GaN, two-dimensional crystal by GGA-PBE -> electron affinity 3.13 eV
Ir5Ni in No. 187 by PET-OMat-S (machine-learned potential) -> volume 14.0 Å3/atom